When site-exchange disorder in TaSi2 in P6222, No. 180 (S_LRO = 0.50, versus 1 for the ordered crystal and 0 for random site occupancy) is calculated with PBEsol (remark: the lattice partly rebuilt itself on relaxing; a cell changed shape, which a film might not allow), the root-mean-square displacement of the atoms from their lattice sites is 0.52 Å and the largest principal strain against the perfect crystal at equal volume (in any cell, uncertain by up to 2 points) is 3.1 %. When *AlH2 + *CuCl → *AlH2Cl + *Cu on Al-terminated θ-phase CuAl2(001) is calculated with rev-vdW-DF2 (remark: this method puts whole depositions too far uphill; the surface itself rearranges), the reaction energy (each species adsorbed separately) is 0.01 eV. We ran r2SCAN+rVV10 on wurtzite Al0.83Sc0.17N with 4.17% Gd on the cation sublattice (σ = 0, Al38Sc8Gd2N48 SQS (one configuration), homogeneous P reversal, wurtzite → h-BN-like → inverted wurtzite) (remark: not checked against measurements) and found that its switching barrier is 173.2 meV per formula unit and its energy of the reversed state relative to the start, with the dopants left in place is 0.8 meV per formula unit. We ran ωB97M-V/C-PCM//B3LYP-D4 with no outer waters on the substitution equilibrium [Ce(H2O)8]³⁺ + Cl⁻ ⇄ [CeCl(H2O)7]²⁺ + H2O in aqueous medium (remark: the same calculation in ωB97M-V/SMD missed its lab check) and found that its log10 of the binding constant at 25 °C is 8.3. We ran r2SCAN+rVV10//rev-vdW-DF2 on the reaction Ir(acac)(CO)* → Ir(CO)* + acac* on Ir(111) (acac: acetylacetonate) (remark: the same calculation in rev-vdW-DF2 missed its lab check; the saddle has no imaginary mode on a rigid slab) and found that its activation barrier from the adsorbed reactant is 0.64 eV. When a 6-atom Cu cluster on bare hexagonal La2O3(0001) (unreacted with the surface) is calculated with PBEsol (remark: the same calculation in r2SCAN+rVV10 missed its lab check), the energy of the heaped or upright form less the flat-lying form is 0.07 eV. We ran rev-vdW-DF2 on adsorbed NH3 on Mo(110) with preadsorbed C6H6 at 1.1 per nm² (1.75 nm² of surface per periodic cell) (remark: this method missed its lab check on clean surfaces) and found that its adsorption energy (negative if bound) is -1.03 eV. When an O atom (bonded to 3 Ga; 3.80 Å from the defect) at interstitial H (charge +1; as a hydroxyl; nearest metals Ga at 2.4 Å, In at 2.6 Å, Zn at 2.7 Å, Zn at 2.7 Å and Ga at 2.9 Å) in amorphous phase of InGaZnO4 (3 K/ps quench) is calculated with r2SCAN (remark: not checked against measurements; a learned potential made the glass; without the cell's charged background, about 0.2 eV higher per unit of positive charge; with the core hole its sign may differ), the initial-state O 1s binding-energy shift (relative to its element's mean in the defect-free film) is 0.71 eV and the initial-state O 1s binding-energy shift (relative to the same atom without the defect) is 0.08 eV. When adsorbed NH2 on the Al/Sc-terminated (111) surface of Al3Sc (1.16 nm² of surface per periodic cell) is calculated with rev-vdW-DF2 (remark: not checked against measurements), the mean formation energy per adsorbate (11.2 per nm², against NH3(g) and H2(g)) is -0.67 eV and the mean formation energy per adsorbate (12.1 per nm², against NH3(g) and H2(g)) is -0.54 eV. When the reaction H(g) → H(surface) on H-covered diamond(100) at 23.7 H atoms/nm², starting from the clean (2×1) symmetric-dimer surface (simulation cell with a 1.01 nm² cross-section parallel to the surface) is calculated with rev-vdW-DF2//r2SCAN+rVV10 (remark: r2SCAN+rVV10 missed its lab check on metals; a rebuilt layer, which a real surface needn't reach; r2SCAN+rVV10's magnetism here may be an artefact), the mean reaction energy (from zero up to this coverage) is -3.67 eV. We ran B3LYP-D4/C-PCM on the first intermediate in the aqueous cleavage of the Ge-Ge bond of GeH(GeH3)F-GeH3 (a cluster model of germanium) by water (3 further explicit waters, in pure water, associative path; at this point: adduct) and found that its Ge-Ge distance (bond to the leaving group) is 2.439 Å, its Ge-O distance (new bond) is 2.518 Å and its angle between the new bond and the bond to the leaving group is 85 degrees. When monoclinic β-Ga2O3 (C2/m) with 4.17% of the Ga atoms replaced by Ge (1.6×10²¹ cm⁻³) (ordered neutral dopants, site CN = 4 (O neighbors), undoped-host lattice (r2SCAN), site sym. m, w/o SOC) is calculated with TASK on r2SCAN geometries (remark: the same calculation in HSE06 missed its lab check; another form is close in energy, and other methods may prefer it), the rise of the absorption edge (undoped host with as many electrons in rigid bands) is 1.293 eV, the optical effective mass (undoped host with as many electrons in rigid bands) is 0.492 m_e and the unscreened plasma energy (undoped host with as many electrons in rigid bands) is 2.11 eV. We ran ωB97M-V//ωB97X-D3(BJ) on the gas-phase reaction SiCl3(CH2CH2CH3) + SiF(OH)(OSiH3)2 → SiCl2(CH2CH2CH3)(OSiF(OSiH3)2) + HCl (second reactant: a molecular model of a silanol beside a fluoride; surface modeled: silica) (remark: not checked against measurements) and found that its reaction enthalpy at 298 K is -42.6 kJ/mol, its Gibbs energy of reaction at 100 °C and 1 bar is -16.6 kJ/mol, its Gibbs energy of reaction at 200 °C and 1 bar is -9.5 kJ/mol, its Gibbs energy of reaction at 300 °C and 1 bar is -2.4 kJ/mol and its Gibbs energy of reaction at 400 °C and 1 bar is 4.7 kJ/mol. We ran PBE0-D3(BJ) on gaseous GaF3(PMe3) and found that its dipole moment is 8.85 D, its HOMO energy is -8.56 eV, its calculated HOMO-LUMO gap is 7.84 eV, its zero-point energy is 317.0 kJ/mol, its standard entropy at 298 K is 462 J/(mol K) and its harmonic wavenumber of the strongest infrared band is 668 cm-1. When a surface O atom (bonded to 3 Ge; 3.1 Å below the surface's top heavy atom; one of 6 alike) of rutile GeO2 (110) surface after fluorination (5.6 × 10¹⁴ terminal and 5.6 × 10¹⁴ bridging F atoms/cm²) is calculated with r2SCAN ΔSCF on r2SCAN+rVV10 geometries (remark: its lab check passed, but had no case like this), the core-level O 1s binding energy (from the vacuum level, calibrated to one measured line) is 539.74 eV, the core-level O 1s binding-energy shift (relative to the substrate's own line) is 0.43 eV, the initial-state part of the O 1s shift (relative to the substrate's own line) is 0.24 eV and the final-state (screening) part of the O 1s shift (relative to the substrate's own line) is 0.19 eV. When the silicon–iron neutral-atom pair in isolation (lowest-energy state found, zero impact parameter, as a function of c.m. collision energy) is calculated with scalar-relativistic PBE0 (remark: not checked against measurements), the distance of closest approach (at 1 eV) is 1.641 Å, the distance of closest approach (at 3 eV) is 1.545 Å, the distance of closest approach (at 10 eV) is 1.353 Å, the distance of closest approach (at 30 eV) is 1.130 Å, the distance of closest approach (at 100 eV) is 0.885 Å and the distance of closest approach (at 300 eV) is 0.671 Å.